Simulation summary

We ran r2SCAN+rVV10 on the reaction O-H* + O-Zn(OH)* → (O)2Zn* + H2O (condensation; following O-H* + ZnMe2 → O-ZnMe* + CH4 and then O-ZnMe* + H2O → O-Zn(OH)* + CH4; the grafted Zn is bonded to one O and two OH of the surface) on hydroxylated α-Al2O3(0001), with 15.3 bridging OH per nm² (1.37 nm² cell) (remark: charges from the smooth valence density) and found that its AIM charge of the reacting Zn atom in the transition structure is 1.28 e.
When Si₃H₈ on Si-terminated Mo₃Si(110) with 3.0 preadsorbed CO per nm² (slab cell with a surface area of 1.35 nm²) is calculated with r2SCAN+rVV10//rev-vdW-DF2 (remark: the same calculation in rev-vdW-DF2 missed its lab check on clean surfaces; it may split as it lands), the adsorption energy, with more negative values meaning stronger binding is -2.26 eV and the change in adsorption energy relative to the clean surface (positive = weaker binding) is -0.01 eV.
When the reaction Ru(EtCp)(dmpd)(g) + 29/3 O3(g) → Ru(s) + 14 CO2(g) + 9 H2(g) + H2O(g) (dmpd: 2,4-dimethylpentadienyl) is calculated with ωB97M(2) with measured sublimation enthalpies (remark: the same calculation in ωB97M-V missed its lab check), the Δ_rH(298 K) is -77.32 eV.
We ran r2SCAN on HSE06 geometries on interstitial Ta in 4H-SiC (space group P63mc) (4H polytype, charge +2, spin 1/2, about Cs symmetry, nucleus: Ta with 6 C at 2.03 to 2.50 Å and 5 Si at 2.26 to 2.51 Å, part of the defect and with the most spin) and found that its integrated spin magnetization in the atom's Voronoi volume is 0.374 electrons.
When the reaction Al(dmap)(CH3)2* → Al(CH3)2* + dmap* on Al/Cu-terminated θ-CuAl2(101) (dmap: 1-dimethylamino-2-propoxide) is calculated with optB88-vdW//rev-vdW-DF2 (remark: the same calculation in rev-vdW-DF2 missed its lab check; DFT didn't follow the whole path), the activation energy (E_a) relative to the adsorbed reactant state is 0.78 eV and the apparent activation barrier, referenced to the gas-phase reactant is -0.82 eV.
We ran rev-vdW-DF2 on the reaction H2O* → OH* + H* on Rh(211) precovered with 1.7 (MeCp) per nm² (1.78 nm² cell) (remark: the layer has a lower arrangement that the search missed; counts from the reactant's rearranged layer) and found that its O-H bond length in the transition state (breaking bond) is 1.54 angstrom, its TS imaginary mode frequency with a frozen slab (absolute value) is 715 cm-1, its q_Bader(ads) at the TS is -0.30 e and its ZPE difference between transition state and initial state is -0.17 eV.
We ran optB86b-vdW on r2SCAN geometries on tin diffusion via vacancies in AlOs (space group Pm-3m) (Os-site substitutional–vacancy pair, vacancy also on the Os site) (remark: the same calculation in r2SCAN missed its lab check; an upper bound) and found that its E_a for diffusion at constant c_v is 2.76 eV.
We ran RPBE//r2SCAN+rVV10 on the etch step (*O)3Si(OH) + HF(g) + NH3(g) → (*O)2SiF(OH) + *OH + NH3(g) (HF breaking the Si-O back bond, with NH3 as the proton's relay) on amorphous SiO₂ with 1.4 × 10¹⁴ free OH groups/cm² (reacting Si initially has O nearest neighbors at 1.62, 1.63, 1.65 and 1.66 Å and loses its bond to the one at 1.66 Å, 1.45 nm² cell) (remark: r2SCAN+rVV10 missed its lab check on barriers; a higher saddle may lie on the way; one patch of a glass that a learned potential made; one site of one small amorphous model; other bonds change too; the saddle covers only a later part of the step; the saddle may be that of another motion; the surface is metastable, as it has a lower form) and found that its overall activation barrier including desorption (largest uphill energy difference from any state to a later one) is 0.48 eV.
We ran r2SCAN molecular dynamics on the recoil ejection of SiBr from the surface of clean Si(100)-p(2×2) buckled-dimer surface after addition of 5.1 Br atoms per nm² (1.18 nm² cell, 0 K, one simulation of a 17.2 eV kick along the outward normal to the whole SiBr unit, which is anchored by 3 Si-Si bonds and whose Si sits 2.10 Å below the top atom) and found that its Δr_max of the slab atoms as the ejected SiBr comes clear is 0.56 angstrom.
When the niobium–carbon complex (Nb_Hf–C_O) in monoclinic hafnium(IV) oxide (space group P2₁/c) (charge +2, spin 1/2, on the O site with 3 Hf at a mean 2.08 Å, about C1 symmetry, nucleus: O with 1 Nb at 2.13 Å and 3 Hf at 2.13 to 2.33 Å, 2.76 Å from the atom with the most spin) is calculated with HSE06 hybrid DFT, the site-projected net spin of p character (PAW sphere) is 0.011 electrons.
We ran HSE06 on r2SCAN geometries on an O atom (bonded to 1 In and 3 Zn at 1.98 to 2.12 Å) in amorphous mixed oxide of indium, gallium and zinc in the atomic proportions 1:1:4 (pristine structure from quench run 5) (remark: such values missed their lab check; a learned potential made the glass) and found that its C_Q (e²qQ/h) of ¹⁷O is -2.19 MHz.
We ran HSE06 hybrid DFT on N replacing O near the interface of an amorphous HfO₂ layer on amorphous InGa₃Zn₂O₈ (site in the amorphous HfO₂ film, 1.9 Å off interface 1, bonds to 3 hafnium and 1 zinc) (remark: one site in one model; one charge is only metastable; includes a wider rearrangement of the stack; this method missed its lab check) and found that its (+1/0) charge transition level above the VBM of amorphous InGa₃Zn₂O₈ is 3.21 eV, its separation between the amorphous InGa₃Zn₂O₈ conduction-band edge and the +1/0 trap level, E_C − E_t is -0.35 eV, its (+1/0) charge transition level above the VBM of amorphous HfO₂ is 2.66 eV and its separation between the amorphous HfO₂ conduction-band edge and the +1/0 trap level, E_C − E_t is 2.89 eV.
We ran PBEsol on rescaled r2SCAN geometries on an unsupported 1.5-nm-thick nanosheet with (100) faces, made of Nb₃Al (triniobium aluminide) (space group Pm-3n) (11-layer slab, Al/Nb-terminated on both sides) (remark: functionals differ widely on its moments) and found that its N(E_F) is 1.31 states/(eV atom).
We ran r2SCAN ΔSCF on a Ga atom (neighbours O at 1.82, 1.85 and 1.94 Å; H at 1.63 Å; nearest metal Ga at 2.92 Å; 1.63 Å from the defect) at an O vacancy holding two H (charge 0; as two H on metals; the missing O was bonded to 2 Ga and 1 Zn; nearest metals Ga at 1.8 Å, Zn at 2.0 Å, Zn at 3.0 Å, Zn at 3.1 Å and Ga at 3.2 Å) in non-crystalline Ga-Zn oxide of metal composition Ga:Zn = 1:1 (remark: not checked against measurements; a learned potential made the glass; includes a lasting rearrangement of the glass) and found that its Ga 2p binding energy relative to the average for gallium in the defect-free film is 0.09 eV.
We ran DFT (PBEsol) on the band of the symmetric Si-N stretch of NH bonded to two Si (mixed with the symmetric Si-O stretch of O bonded to C and Si; one mode per cell) at the reacting site after the step N-H* + SiPh(OMe)3 → N-SiPh(OMe)2* + MeOH on β-Si₃N₄(0001) surface terminated with 6.0 NH₂ and 6.0 NH per nm² (1.5 nm² per periodic cell) (remark: not checked against measurements; the product may have lower forms; rough, from few k-points) and found that its IR intensity per cell summed over both in-plane directions is 18 km/mol.
When N_O with added H near the a-Al₂O₃/a-InGaZnO₄ interface (at a depth of 0.2 Å in amorphous InGaZnO₄ from interface 1) is calculated with HISS (remark: one site in one model; a metastable level in HSE06; the glass itself may hold the carrier; the passivant doesn't stay bonded at the defect; includes a wider rearrangement of the stack; its depth differs with its charge; the same calculation in HSE06 missed its lab check), the (+5/+4) charge transition level above the VBM of amorphous InGaZnO₄ is 3.07 eV and the (+4/+3) charge transition level above the VBM of amorphous InGaZnO₄ is 2.89 eV.
When wurtzite-type GaN with lithium substituted on 16.7% and niobium on 16.7% of the cation sites (unstressed, disorder represented by a single Ga₃₂Li₈Nb₈N₄₈ quasirandom cell) is calculated with DFT (PBEsol) (remark: the same calculation in HSE06 missed its lab check), the calculated electronic band gap (counting any defect levels) is 0.22 eV.
When 2H-stacked MoSe₂ (P63/mmc) in which hafnium substitutes for 4.17% of the molybdenum atoms (impurity density 6.7×10²⁰ cm⁻³) (layered bulk crystal, periodic neutral dopants, pristine r2SCAN+rVV10 cell, no SOC) is calculated with HSE06 on r2SCAN+rVV10 geometries (remark: not checked against measurements; its carriers are neither clearly free nor bound), the conduction band edge shift ΔE_c on doping (lowest split level) is -0.016 eV, the spectral weight of the lowest level of the split conduction band edge is 40 %, the energy shift on doping of the second-lowest component of the split conduction band minimum is 0.058 eV, the spectral weight (split conduction band edge, 2nd-lowest level) is 32 %, the doping-induced conduction band edge shift ΔE_c for the third split level from the bottom is 0.106 eV and the spectral weight of the third-lowest CBM-derived level is 17 %.
When the gas-phase protolysis MoHCp(CO)3 + HCOOH → MoH(HCOO)(CO)3 + CpH is calculated with ωB97X-D3(BJ), the interatomic distance R(H-C) of the newly created bond in the second product is 1.11 angstrom and the H-C Mayer BO (bond formed, product 2) is 0.92.
When the vacancy–phosphorus complex (Vac_Hf–P_Si) in zircon-type hafnium(IV) silicate (charge -1, atom: P with 4 O at 1.50 to 1.56 Å, part of the defect) is calculated with HSE06 ΔSCF on r2SCAN geometries (remark: such values missed their lab check, which had only other elements), the P 2p BE shift referenced to the phosphorus-on-silicon defect with charge +1 is -1.15 eV.
When the antipolar Pbca phase of ZrO₂ with Eu substituted on 6.25% of the cation sites and 1.56% of the O sites vacant for charge compensation (unstressed, disorder represented by a single Zr₃₀Eu₂O₆₃ quasirandom cell) is calculated with r2SCAN meta-GGA (remark: not checked against measurements), the relative energy with respect to the ferroelectric Pca2_1 phase is -3.6 meV per formula unit.
When the third transition state in the aqueous oxidation of the Si-H bond of SiH(GeH3)(OH)-H (a cluster model of SiGe) by peracetic acid (3 further explicit waters, etchant at 1 mol/L, multistep oxidation; at this point: H-O forms, Si-H breaks, O-O breaks and 3 H transfers) is calculated with B3LYP-D4/C-PCM, the Si–H distance to the leaving group is 1.586 angstrom and the magnitude of the imaginary vibrational frequency is 587 cm-1.
When the etch step *TaBr + *Br → TaBr2(g) (the Ta is an adatom, and takes Br from the terrace) on Ta(110) whose terrace holds 0.8 Br atoms per nm² (1.23 nm² slab cell) is calculated with rev-vdW-DF2//r2SCAN+rVV10 (remark: not checked against measurements; its electronic state is in doubt; the open-shell product is less sure), the net reaction energy after product desorption is 6.23 eV.
We ran LC-ωPBE-D3(BJ)/SMD//B3LYP-D4 on scission of the Ge–O linkage in Ge(GeH₃)(OH)₂–OGeH₃ (cluster representing the native oxide on Ge) by HF in water (3 additional explicit water molecules, 1 M etchant, associative mechanism) (remark: this method missed its lab check) and found that its largest free energy barrier at 25 °C measured from the reactants or any preceding minimum is 58.1 kJ/mol and its log10(k_Eyring/s⁻¹) per bond at 25 °C with 1 mol/L etchant is 2.6.